MgBeSe2 [I-42d], vacant Se site, at the chemical potential limit most favorable to the defect by r2SCAN with HSE06 band edges (remark: further charges may be stable) -> formation energy with Fermi level in mid gap 2.48 eV
C-type yttria, vacant O site adjacent to Ca replacing Y by hybrid DFT (HSE06) -> binding energy (positive if they attract) (Fermi level at mid-gap) 0.94 eV, binding energy (positive if they attract) (Fermi level at the conduction band's bottom) -0.19 eV, binding energy (positive if they attract) (between neutral defects) 4.10 eV
BaRh2In5(011) surface [Immm], Ba termination above In by DFT (r2SCAN) -> work function 2.30 eV
ferrous sulfide [P4/nmm] by r2SCAN+rVV10 -> layer spacing in the crystal 5.02 Å, shortest contact between layers 3.65 Å
Ti4ON3(110) surface [Pm-3m], a half layer of Ti2N2 termination above Ti2ON by DFT (r2SCAN) -> tensile surface stress averaged over directions 2.6 N/m
scheelite-type zirconium orthosilicate, Al replacing Zr, at the chemical potential limit most favorable to the defect by r2SCAN with HSE06 band edges (remark: further charges may be stable) -> formation energy with Fermi level in mid gap 1.92 eV
lutetium tantalate [I41/a], F replacing O, at the chemical potential limit most favorable to the defect by r2SCAN with HSE06 band edges -> formation energy with Fermi level in mid gap -0.35 eV
cesium sulfamate(100) surface [P21/c], O termination above Cs by DFT (r2SCAN) -> tensile surface stress averaged over directions 0.2 N/m